[HSE] Sc2Al3InN6 (C2/m) (remark: doubtful: it includes the strain energy of another functional's geometry): enthalpy of mixing ΔH_mix from the C2/m end members Sc5InN6 and Al5InN6 = 151.8 meV atom⁻¹